formula	space group	case	method	remark	result
BaHfFe2Si2	P4mm, No. 99	(100) plane strained biaxially by -1.6%	LDA	-	density of states within about 0.2 eV of the Fermi level 0.693 states/eV per atom; energy relative to the unstrained cell 4.664 meV/atom; mean in-plane stress, positive in tension -2.398 GPa
fcc ruthenium	-	-	SCAN	-	density of states within about 0.2 eV of the Fermi level 1.010 states/eV per atom; mean Fermi velocity 7.130 10⁵ m/s
Na4Mn4PAs3	P4mm, No. 99	-	r²SCAN	-	calculated smallest direct gap 1.019 eV
Mo6NiTe8	R-3, No. 148	-	PBE	-	density of states within about 0.4 eV of the Fermi level 0.670 states/eV per atom
MgSc2PbO6	P-6m2, No. 187	-	MACE-MPA-0 (machine-learned potential)	-	energy of formation -2.50 eV/atom
NaMgSb	P4/nmm, No. 129	-	GW (G₀W₀@LDA)	-	calculated smallest direct gap 1.769 eV
CdNb2Se6	P42/mnm, No. 136	-	PBE	-	volume 26.1 Å³/atom
MgAu2SiS4	Pmn21, No. 31	-	r2SCAN+D4	doubtful	hole mass (harmonic mean over directions) 0.688 m_e